the gas-phase reaction S(OEt)2 → S(OEt) + OEt was studied in a collision-limit estimate on PBE0-D3(BJ) (remark: not checked against measurements), where its log10 of the upper limit to the high-pressure-limit rate constant (s⁻¹) at 200 °C equals -7.1, its log10 of the upper limit to the high-pressure-limit rate constant (s⁻¹) at 300 °C equals -2.3 and its log10 of the upper limit to the high-pressure-limit rate constant (s⁻¹) at 400 °C equals 1.1.
the gas-phase reaction Si(CH2Ph)(OMe)3 → Si(OMe)3 + CH2Ph was studied in a collision-limit estimate on PBE0-D3(BJ) (remark: not checked against measurements), where its log10 of the upper limit to the high-pressure-limit rate constant (s⁻¹) at 200 °C equals -17.2, its log10 of the upper limit to the high-pressure-limit rate constant (s⁻¹) at 300 °C equals -10.6 and its log10 of the upper limit to the high-pressure-limit rate constant (s⁻¹) at 400 °C equals -6.0.
Within a collision-limit estimate on ωB97M(2)//PBE0-D3(BJ), the gas-phase reaction In(thd)3 → In(thd)2 + thd (thd: 2,2,6,6-tetramethyl-3,5-heptanedionato) (remark: not checked against measurements) is found to have a log10 of the upper limit to the high-pressure-limit rate constant (s⁻¹) at 200 °C of -20.9, a log10 of the upper limit to the high-pressure-limit rate constant (s⁻¹) at 300 °C of -13.1 and a log10 of the upper limit to the high-pressure-limit rate constant (s⁻¹) at 400 °C of -7.7.
Within a collision-limit estimate on CCSD(T)//PBE0-D3(BJ), the gas-phase reaction Y(NHMe)3 → Y(NHMe)2 + NHMe (remark: not checked against measurements) is found to have a log10 of the upper limit to the high-pressure-limit rate constant (s⁻¹) at 200 °C of -22.0, a log10 of the upper limit to the high-pressure-limit rate constant (s⁻¹) at 300 °C of -14.8 and a log10 of the upper limit to the high-pressure-limit rate constant (s⁻¹) at 400 °C of -9.8.
Within a collision-limit estimate on r2SCAN-D4//PBE0-D3(BJ), the gas-phase reaction SeMe(NHtBu) → SeMe + NHtBu (remark: not checked against measurements) is found to have a log10 of the upper limit to the high-pressure-limit rate constant (s⁻¹) at 200 °C of -3.9, a log10 of the upper limit to the high-pressure-limit rate constant (s⁻¹) at 300 °C of 0.1 and a log10 of the upper limit to the high-pressure-limit rate constant (s⁻¹) at 400 °C of 2.9.
Within a collision-limit estimate on PBE0-D3(BJ), the gas-phase reaction Cr(CO)4 → Cr(CO)3 + CO (remark: not checked against measurements; a ground state's spin is unsure) is found to have a log10 of the upper limit to the high-pressure-limit rate constant (s⁻¹) at 200 °C of 3.4, a log10 of the upper limit to the high-pressure-limit rate constant (s⁻¹) at 300 °C of 6.3 and a log10 of the upper limit to the high-pressure-limit rate constant (s⁻¹) at 400 °C of 8.3.
Within a collision-limit estimate on PBE0-D3(BJ), the gas-phase reaction Hf(NMe2)3(NiPr2) → Hf(NMe2)3 + NiPr2 (remark: not checked against measurements) is found to have a log10 of the upper limit to the high-pressure-limit rate constant (s⁻¹) at 200 °C of -21.0, a log10 of the upper limit to the high-pressure-limit rate constant (s⁻¹) at 300 °C of -13.8 and a log10 of the upper limit to the high-pressure-limit rate constant (s⁻¹) at 400 °C of -8.7.
the gas-phase reaction Cu(C5Me5) → Cu + C5Me5 was studied in a collision-limit estimate on ωB97M(2)//PBE0-D3(BJ) (remark: not checked against measurements), where its log10 of the upper limit to the high-pressure-limit rate constant (s⁻¹) at 200 °C equals -5.4, its log10 of the upper limit to the high-pressure-limit rate constant (s⁻¹) at 300 °C equals -1.4 and its log10 of the upper limit to the high-pressure-limit rate constant (s⁻¹) at 400 °C equals 1.4.
Within a collision-limit estimate on CCSD(T)//PBE0-D3(BJ), the gas-phase reaction [CuI]2 → 2 CuI (remark: not checked against measurements) is found to have a log10 of the upper limit to the high-pressure-limit rate constant (s⁻¹) at 200 °C of -10.0, a log10 of the upper limit to the high-pressure-limit rate constant (s⁻¹) at 300 °C of -5.3 and a log10 of the upper limit to the high-pressure-limit rate constant (s⁻¹) at 400 °C of -2.0.
Within a collision-limit estimate on PBE0-D3(BJ), the gas-phase reaction Sn(dmp)2 → Sn(dmp) + dmp (dmp: 3-dimethylaminopropyl) (remark: not checked against measurements) is found to have a log10 of the upper limit to the high-pressure-limit rate constant (s⁻¹) at 200 °C of -6.2, a log10 of the upper limit to the high-pressure-limit rate constant (s⁻¹) at 300 °C of -1.3 and a log10 of the upper limit to the high-pressure-limit rate constant (s⁻¹) at 400 °C of 2.1.
the gas-phase reaction SiMe2Cl2 → SiMeCl2 + Me was studied in a collision-limit estimate on ωB97M-V//PBE0-D3(BJ) (remark: not checked against measurements), where its log10 of the upper limit to the high-pressure-limit rate constant (s⁻¹) at 200 °C equals -25.1, its log10 of the upper limit to the high-pressure-limit rate constant (s⁻¹) at 300 °C equals -17.4 and its log10 of the upper limit to the high-pressure-limit rate constant (s⁻¹) at 400 °C equals -12.1.
Within a collision-limit estimate on ωB97M-V//PBE0-D3(BJ), the gas-phase reaction Rh(OAc)3 → Rh(OAc)2 + OAc (remark: not checked against measurements) is found to have a log10 of the upper limit to the high-pressure-limit rate constant (s⁻¹) at 200 °C of -12.5, a log10 of the upper limit to the high-pressure-limit rate constant (s⁻¹) at 300 °C of -6.8 and a log10 of the upper limit to the high-pressure-limit rate constant (s⁻¹) at 400 °C of -2.8.
Within a collision-limit estimate on PBE0-D3(BJ), the gas-phase reaction MoO → Mo + O (remark: not checked against measurements) is found to have a log10 of the upper limit to the high-pressure-limit rate constant (s⁻¹) at 200 °C of -38.5, a log10 of the upper limit to the high-pressure-limit rate constant (s⁻¹) at 300 °C of -29.1 and a log10 of the upper limit to the high-pressure-limit rate constant (s⁻¹) at 400 °C of -22.5.
Within a collision-limit estimate on ωB97M-V//PBE0-D3(BJ), the gas-phase reaction Sn(NMe2)3(OH) → Sn(NMe2)2(OH) + NMe2 (remark: not checked against measurements) is found to have a log10 of the upper limit to the high-pressure-limit rate constant (s⁻¹) at 200 °C of -6.2, a log10 of the upper limit to the high-pressure-limit rate constant (s⁻¹) at 300 °C of -1.6 and a log10 of the upper limit to the high-pressure-limit rate constant (s⁻¹) at 400 °C of 1.6.
Within a collision-limit estimate on ωB97M(2)//PBE0-D3(BJ), the gas-phase reaction GeF4(OH2) → GeF4 + H2O (remark: not checked against measurements; at the collision or kT/h limit) is found to have a log10 of the upper limit to the high-pressure-limit rate constant (s⁻¹) at 200 °C of 13.0 and a log10 of the upper limit to the high-pressure-limit rate constant (s⁻¹) at 300 °C of 13.1.
the gas-phase reaction SnH2(NH3) → SnH2 + NH3 was studied in a collision-limit estimate on r2SCAN-D4//PBE0-D3(BJ) (remark: not checked against measurements), where its log10 of the upper limit to the high-pressure-limit rate constant (s⁻¹) at 200 °C equals 6.5, its log10 of the upper limit to the high-pressure-limit rate constant (s⁻¹) at 300 °C equals 8.2 and its log10 of the upper limit to the high-pressure-limit rate constant (s⁻¹) at 400 °C equals 9.4.
Within a collision-limit estimate on PBE0-D3(BJ), the gas-phase reaction Sc(SMe)3 → Sc(SMe)2 + SMe (remark: not checked against measurements) is found to have a log10 of the upper limit to the high-pressure-limit rate constant (s⁻¹) at 200 °C of -21.5, a log10 of the upper limit to the high-pressure-limit rate constant (s⁻¹) at 300 °C of -14.5 and a log10 of the upper limit to the high-pressure-limit rate constant (s⁻¹) at 400 °C of -9.6.
the gas-phase reaction SiEt3 → SiEt2 + Et was studied in a collision-limit estimate on PBE0-D3(BJ) (remark: not checked against measurements), where its log10 of the upper limit to the high-pressure-limit rate constant (s⁻¹) at 200 °C equals -8.9, its log10 of the upper limit to the high-pressure-limit rate constant (s⁻¹) at 300 °C equals -3.9 and its log10 of the upper limit to the high-pressure-limit rate constant (s⁻¹) at 400 °C equals -0.4.
Within a collision-limit estimate on CCSD(T)//PBE0-D3(BJ), the gas-phase reaction [SiH2]2 → 2 SiH2 (remark: not checked against measurements) is found to have a log10 of the upper limit to the high-pressure-limit rate constant (s⁻¹) at 200 °C of -10.6, a log10 of the upper limit to the high-pressure-limit rate constant (s⁻¹) at 300 °C of -5.8 and a log10 of the upper limit to the high-pressure-limit rate constant (s⁻¹) at 400 °C of -2.5.
the gas-phase reaction Si(allyl)Me3 → SiMe3 + allyl was studied in a collision-limit estimate on ωB97M(2)//PBE0-D3(BJ) (remark: not checked against measurements), where its log10 of the upper limit to the high-pressure-limit rate constant (s⁻¹) at 200 °C equals -17.4, its log10 of the upper limit to the high-pressure-limit rate constant (s⁻¹) at 300 °C equals -11.1 and its log10 of the upper limit to the high-pressure-limit rate constant (s⁻¹) at 400 °C equals -6.6.
the gas-phase reaction SnMe3(NiPr2) → SnMe3 + NiPr2 was studied in a collision-limit estimate on CCSD(T)//PBE0-D3(BJ) (remark: not checked against measurements), where its log10 of the upper limit to the high-pressure-limit rate constant (s⁻¹) at 200 °C equals -9.7, its log10 of the upper limit to the high-pressure-limit rate constant (s⁻¹) at 300 °C equals -4.6 and its log10 of the upper limit to the high-pressure-limit rate constant (s⁻¹) at 400 °C equals -1.0.
Within a collision-limit estimate on ωB97M(2)//PBE0-D3(BJ), the gas-phase reaction InCl2(NH2) → InCl(NH2) + Cl (remark: not checked against measurements) is found to have a log10 of the upper limit to the high-pressure-limit rate constant (s⁻¹) at 200 °C of -24.6, a log10 of the upper limit to the high-pressure-limit rate constant (s⁻¹) at 300 °C of -17.3 and a log10 of the upper limit to the high-pressure-limit rate constant (s⁻¹) at 400 °C of -12.2.
the gas-phase reaction [Mg(SH)2]2 → 2 Mg(SH)2 was studied in a collision-limit estimate on ωB97M(2)//PBE0-D3(BJ) (remark: not checked against measurements), where its log10 of the upper limit to the high-pressure-limit rate constant (s⁻¹) at 200 °C equals -0.8, its log10 of the upper limit to the high-pressure-limit rate constant (s⁻¹) at 300 °C equals 2.6 and its log10 of the upper limit to the high-pressure-limit rate constant (s⁻¹) at 400 °C equals 5.0.
Within a collision-limit estimate on ωB97M(2)//PBE0-D3(BJ), the gas-phase reaction TiCl2(NMe2)2 → TiCl(NMe2)2 + Cl (remark: not checked against measurements) is found to have a log10 of the upper limit to the high-pressure-limit rate constant (s⁻¹) at 200 °C of -32.5, a log10 of the upper limit to the high-pressure-limit rate constant (s⁻¹) at 300 °C of -23.9 and a log10 of the upper limit to the high-pressure-limit rate constant (s⁻¹) at 400 °C of -17.9.
the gas-phase reaction Pd(CO)2 → Pd(CO) + CO was studied in a collision-limit estimate on r2SCAN-D4//PBE0-D3(BJ) (remark: not checked against measurements), where its log10 of the upper limit to the high-pressure-limit rate constant (s⁻¹) at 200 °C equals -1.2, its log10 of the upper limit to the high-pressure-limit rate constant (s⁻¹) at 300 °C equals 2.0 and its log10 of the upper limit to the high-pressure-limit rate constant (s⁻¹) at 400 °C equals 4.1.
the gas-phase reaction CBr3 → CBr2 + Br was studied in a collision-limit estimate on ωB97M(2)//PBE0-D3(BJ) (remark: not checked against measurements), where its log10 of the upper limit to the high-pressure-limit rate constant (s⁻¹) at 200 °C equals -8.8, its log10 of the upper limit to the high-pressure-limit rate constant (s⁻¹) at 300 °C equals -4.4 and its log10 of the upper limit to the high-pressure-limit rate constant (s⁻¹) at 400 °C equals -1.4.
the gas-phase reaction SeHCl → SeH + Cl was studied in a collision-limit estimate on PBE0-D3(BJ) (remark: not checked against measurements), where its log10 of the upper limit to the high-pressure-limit rate constant (s⁻¹) at 200 °C equals -12.4, its log10 of the upper limit to the high-pressure-limit rate constant (s⁻¹) at 300 °C equals -7.6 and its log10 of the upper limit to the high-pressure-limit rate constant (s⁻¹) at 400 °C equals -4.2.
the gas-phase reaction In(dmap) → In + dmap (dmap: 1-dimethylamino-2-propoxo) was studied in a collision-limit estimate on r2SCAN-D4//PBE0-D3(BJ) (remark: not checked against measurements; spin-orbit coupling is treated only roughly), where its log10 of the upper limit to the high-pressure-limit rate constant (s⁻¹) at 200 °C equals -20.9, its log10 of the upper limit to the high-pressure-limit rate constant (s⁻¹) at 300 °C equals -14.3 and its log10 of the upper limit to the high-pressure-limit rate constant (s⁻¹) at 400 °C equals -9.6.
Within a collision-limit estimate on PBE0-D3(BJ), the gas-phase reaction Hf(CF3)(NMe2)3 → Hf(NMe2)3 + CF3 (remark: not checked against measurements) is found to have a log10 of the upper limit to the high-pressure-limit rate constant (s⁻¹) at 200 °C of -17.8, a log10 of the upper limit to the high-pressure-limit rate constant (s⁻¹) at 300 °C of -11.3 and a log10 of the upper limit to the high-pressure-limit rate constant (s⁻¹) at 400 °C of -6.8.
Within a collision-limit estimate on r2SCAN-D4//PBE0-D3(BJ), the gas-phase reaction ZnMe(NHiPr) → ZnMe + NHiPr (remark: not checked against measurements) is found to have a log10 of the upper limit to the high-pressure-limit rate constant (s⁻¹) at 200 °C of -15.9, a log10 of the upper limit to the high-pressure-limit rate constant (s⁻¹) at 300 °C of -9.9 and a log10 of the upper limit to the high-pressure-limit rate constant (s⁻¹) at 400 °C of -5.7.
Within a collision-limit estimate on ωB97M-V//PBE0-D3(BJ), the gas-phase reaction Si(NMe2)3(OPh) → Si(NMe2)3 + OPh (remark: not checked against measurements) is found to have a log10 of the upper limit to the high-pressure-limit rate constant (s⁻¹) at 200 °C of -28.9, a log10 of the upper limit to the high-pressure-limit rate constant (s⁻¹) at 300 °C of -20.2 and a log10 of the upper limit to the high-pressure-limit rate constant (s⁻¹) at 400 °C of -14.1.
Within a collision-limit estimate on CCSD(T)//PBE0-D3(BJ), the gas-phase reaction ZrF(OMe)3 → Zr(OMe)3 + F (remark: not checked against measurements) is found to have a log10 of the upper limit to the high-pressure-limit rate constant (s⁻¹) at 200 °C of -53.0, a log10 of the upper limit to the high-pressure-limit rate constant (s⁻¹) at 300 °C of -40.6 and a log10 of the upper limit to the high-pressure-limit rate constant (s⁻¹) at 400 °C of -31.9.